Calculated properties

Task: estimate the scalar-relativistic Hartree-Fock result for a two-atom system of uncharged Sc and Tl in free space (lowest state found, E(AB) − E(A) − E(B)) (remark: not checked against measurements).
Answer: interatomic potential at 0.3 Å 9624.4 eV, interatomic potential at 0.35 Å 6466.8 eV, interatomic potential at 0.4 Å 4451.0 eV, interatomic potential at 0.45 Å 3148.4 eV, interatomic potential at 0.5 Å 2295.0 eV and interatomic potential at 0.6 Å 1297.7 eV

Q: What does scalar-relativistic r2SCAN give for an isolated pair of neutral Ru and W atoms (lowest electronic state found, relative to the separate atoms) (remark: not checked against measurements)?
A: The interatomic potential at 0.35 Å is 10809.6 eV, the interatomic potential at 0.4 Å is 7394.5 eV, the interatomic potential at 0.45 Å is 5142.2 eV, the interatomic potential at 0.5 Å is 3616.7 eV, the interatomic potential at 0.6 Å is 1926.1 eV and the interatomic potential at 0.7 Å is 1096.0 eV.

Q: What does scalar-relativistic LDA give for an isolated pair of neutral C and Au atoms (lowest electronic state found, relative to the separate atoms) (remark: not checked against measurements)?
A: The interatomic potential at 0.5 Å is 743.0 eV, the interatomic potential at 0.6 Å is 415.6 eV, the interatomic potential at 0.7 Å is 234.0 eV, the interatomic potential at 0.8 Å is 133.0 eV, the interatomic potential at 0.9 Å is 76.25 eV and the interatomic potential at 1 Å is 43.43 eV.

Q: What does scalar-relativistic ωB97M-V give for a two-atom system of uncharged Br and Y in free space (lowest state found, E(AB) − E(A) − E(B)) (remark: not checked against measurements)?
A: The interatomic potential at 1.3 Å is 57.47 eV, the interatomic potential at 1.4 Å is 38.54 eV, the interatomic potential at 1.5 Å is 25.00 eV, the interatomic potential at 1.6 Å is 15.58 eV, the interatomic potential at 1.8 Å is 4.332 eV and the interatomic potential at 2 Å is -1.137 eV.

Task: estimate the scalar-relativistic r2SCAN result for a two-atom system of uncharged Na and Ta in free space (lowest state found, E(AB) − E(A) − E(B)) (remark: not checked against measurements).
Answer: interatomic potential at 0.25 Å 7661.5 eV, interatomic potential at 0.3 Å 4896.4 eV, interatomic potential at 0.35 Å 3246.4 eV, interatomic potential at 0.4 Å 2243.9 eV, interatomic potential at 0.45 Å 1601.1 eV and interatomic potential at 0.5 Å 1164.3 eV

Task: estimate the scalar-relativistic CCSD(T) result for an isolated pair of neutral Cl and Nb atoms (lowest electronic state found, relative to the separate atoms) (remark: not checked against measurements).
Answer: interatomic potential at 1.4 Å 18.91 eV, interatomic potential at 1.5 Å 10.68 eV and interatomic potential at 2 Å -3.540 eV

Q: What does scalar-relativistic PBE0 give for a two-atom system of uncharged N and I in free space (lowest state found, E(AB) − E(A) − E(B)) (remark: not checked against measurements)?
A: The interatomic potential at 0.5 Å is 779.0 eV, the interatomic potential at 0.6 Å is 443.5 eV, the interatomic potential at 0.7 Å is 266.3 eV, the interatomic potential at 0.8 Å is 168.6 eV, the interatomic potential at 0.9 Å is 109.7 eV and the interatomic potential at 1 Å is 69.13 eV.

Task: estimate the scalar-relativistic r2SCAN result for a two-atom system of uncharged Cl and Se in free space (lowest state found, E(AB) − E(A) − E(B)) (remark: not checked against measurements).
Answer: interatomic potential at 1.1 Å 67.43 eV, interatomic potential at 1.2 Å 42.48 eV, interatomic potential at 1.3 Å 25.79 eV, interatomic potential at 1.4 Å 14.83 eV, interatomic potential at 1.5 Å 7.748 eV and interatomic potential at 1.6 Å 3.233 eV